First-principles data

[DFT-PBEsol] Sc3CoC4 (100) surface in Immm, 3.4 Å film: mean density of states in a window of roughly ±0.2 eV centred on EF = 0.894 states/eV per atom
[HSE03] BiSbSTe2 in R3m, sheet, 3 layers (remark: doubtful): ionization energy = 6.12 eV
[PBE0@PBE] HfNCl in Pmmn: calculated largest Eg near the Fermi energy = 4.032 eV, calculated occupied-unoccupied gap = 4.032 eV; vs experiment: HfNCl (β, R-3m): band gap 3.5 eV (indirect, approximate)
[DFT-r2SCAN] RhSn in P213, (001) surface, 5.1 Å film: mean nearest-neighbour distance = 2.638 Å, vertical distance between the film's topmost and bottommost nuclei = 3.453 Å, minimum atomic pair distance r_min = 2.605 Å